Calculations on a surface Ta atom (bonded to 5 N, and to F of the adsorbate; 0.5 Å below the adsorbate-free surface's top heavy atom; one of 4 alike) beside reacted SF4 (split into S (on Ta) and 4 × F (on Ta)) on clean, distorted cubic TaN(100) surface (coverage 0.65 × 10¹⁴ cm⁻²) with r2SCAN ΔSCF on r2SCAN+rVV10 geometries (remark: its lab check passed, but had no case like this; the thin slab distorts; the surface is metastable, as it has a lower form; the slab is probably too thin, so it may be 0.4 eV off; its calibration, in a metal, may not carry over; other products may be lower) yield a Ta 4f7/2 core-level binding energy (CLBE, Fermi-level reference, aligned to one measured peak) of 24.43 eV. With PBEsol ΔSCF on r2SCAN+rVV10 geometries, we obtain for a surface Ta atom (bonded to 10 Ta, and to 2 C and O of the adsorbate; level with the adsorbate-free surface's top heavy atom) beside the adsorbed product of the step Mo(CO)6 → Mo(CO)5* + CO* on bare Ta(110) (coverage 0.81 per nm²) (remark: its lab check passed, but had no case like this; the product may have lower forms) a Ta 4f7/2 core-level binding energy (CLBE, Fermi-level reference, aligned to one measured peak) of 22.06 eV and a XPS chemical shift of Ta 4f7/2 from the substrate component of 0.49 eV.